Simulation summary

* Ta2Nb3Ru5 [P2/m], Hf-for-Ta substitution (HfTa), 1 out of 6: optB88-vdW DOS near E_F (about ±0.4 eV) 0.631 states/eV per atom
* Ta2WMn [Fm-3m], (110) surface plane, 11.1 Å thick film: HSE06 DOS near E_F (about ±0.2 eV) 0.490 states/eV per atom, spin polarization near E_F -30.85 %, max. atomic spin moment m_s 3.823 μB
* Co4Pd [R-3m], (11-20) surface, 8.9 Å film: HSEsol (remark: doubtful: the cells may be in different spin or electronic states, so their differences needn't come from the stated change) magnetic moment 1.66 Bohr magnetons per atom
* WIr2In [P4/mmm], (110) surface plane, 8.1 Å thick film: LDA (remark: doubtful: it includes the strain energy of another functional's geometry) surface energy 2.84 J/m^2